First-principles data

## amorphous Al2O3 with 7.2 OH per nm², reaction [C6H5N]H* + MoO2Br2 → [C6H5N]MoO2Br* + HBr at a full inhibitor layer of aniline (bound by aniline + OH* → C6H6N* + H2O; 4.5 per nm²), less one molecule per cell,, 1.11 nm² cell
r²SCAN+rVV10 results
remark: one patch of a glass that a learned potential made; the slab has a lower form
d_TS(H–Br), reacting atoms: 1.59 Å
d_TS(Mo–N), reacting atoms: 2.02 Å
d_TS(N–H), reacting atoms: 1.55 Å
d_TS(Mo–Br), reacting atoms: 3.34 Å